We ran MACE-MPA-0 (machine-learned potential) on hexagonal Ti<sub>4</sub>SnBiN<sub>2</sub> [P-6m2] and found that its Voigt–Reuss–Hill shear modulus is 71.19 GPa, its polycrystalline Young's modulus (Hill) is 179.6 GPa, its elastic modulus C<sub>11</sub> is 228.6 GPa, its elastic modulus C<sub>12</sub> is 80.51 GPa, its elastic modulus C<sub>13</sub> is 70.94 GPa and its elastic modulus C<sub>33</sub> is 226.8 GPa.
We ran r²SCAN on CdO [Fm-3m] and found that its Voigt–Reuss–Hill shear modulus is 53.66 GPa, its polycrystalline Young's modulus (Hill) is 143.8 GPa, its elastic modulus C<sub>11</sub> is 226.0 GPa, its elastic modulus C<sub>12</sub> is 111.4 GPa, its elastic modulus C<sub>44</sub> is 51.36 GPa and its isotropic Poisson ratio (VRH) is 0.340.